Computed values

crystal & space group & method & result \\
\hline
Rb2UHfS6 & R-3m & r2SCAN+rVV10 & mean atoms-in-molecules (AIM) charge on Rb 0.85 e; mean atoms-in-molecules (AIM) charge on U 2.16 e; mean atoms-in-molecules (AIM) charge on Hf 2.22 e; mean atoms-in-molecules (AIM) charge on S -1.01 e \\
Y6SiP2Se3 & C2/m, monoclinic & DFT-r2SCAN & imaginary part of the interband dielectric function at 3 eV 6.7; imaginary part of the interband dielectric function at 5 eV 7.1 \\
Ca2Au3Ga4Sb & P-4m2, tetragonal & DFT-r2SCAN & L* (CIELAB colour) 80; a* coordinate in CIELAB color space 4; b* 0.00; metric chroma C*_ab 4 \\
CsSmTiS4 & P2_1/m, monoclinic & r2SCAN+rVV10 & hole effective mass along [010] 0.55 mₑ; hole effective mass at 8 degrees from the direction perpendicular to the bc plane 4.6 mₑ; effective hole mass along a direction tilted 8° from the c axis 14 mₑ \\